Calculated properties

Task: estimate the DFT-PBEsol result for RbAlPBr (Cc, monoclinic) (+1% biaxial strain parallel to (100)).
Answer: energy relative to the unstrained cell 0.534 meV/atom and mean in-plane stress, positive in tension 0.310 GPa

Q: What does DFT-PBE give for Mn3CuAu2Sn2 (Amm2) (+1% uniaxial strain along [100])?
A: The calculated band gap is 0.0 eV.